Calculations on Si on As's site next to a vacancy of Ga in zinc-blende GaAs (F-43m) (charge -1, spin 1/2, about Cs symmetry, nucleus: Ga with 4 As at 2.45 to 2.47 Å, 2.46 Å from the atom with the most spin, mean of 2 alike) with DD-PBE0 on HSE06 geometries (remark: this charge is never the stable one) yield a net spin on the atom (in its Voronoi cell) of 0.021 electrons.

Calculations on a defect pair of the hydrogen interstitial and yttrium incorporated on the zirconium sublattice in monoclinic zirconia (#14) (charge -1, spin 1/2, about C1 symmetry, nucleus: Zr with 7 O at 2.05 to 2.29 Å, 5.7 Å from the atom with the most spin) with hybrid DFT (HSE06) (remark: this charge is never the stable one) yield a net spin on the atom (in its Voronoi cell) of 0.007 electrons, a net s spin on the atom (in its PAW sphere) of 0.002 electrons and a net d spin on the atom (in its PAW sphere) of 0.005 electrons.

Calculations on Au on Ga's site in zinc-blende GaP (F-43m) (charge -1, spin 1/2, about Cs symmetry, nucleus: Ga with 4 P at 2.32 to 2.37 Å, 5.95 Å from the atom with the most spin) with PBEsol on HSE06 geometries yield a net spin on the atom (in its Voronoi cell) of 0.010 electrons.

With r²SCAN on HSE06 geometries, we obtain for a defect pair of the copper interstitial and zirconium incorporated on the hafnium sublattice in baddeleyite-type hafnium oxide (charge 0, spin 1/2, about C1 symmetry, nucleus: Cu with 3 O at 1.95 to 2.19 Å, 1 Zr at 2.55 Å and 3 Hf at 2.63 to 2.74 Å, part of the defect, 2.55 Å from the atom with the most spin) (remark: this charge is never the stable one) a net spin on the atom (in its Voronoi cell) of 0.248 electrons.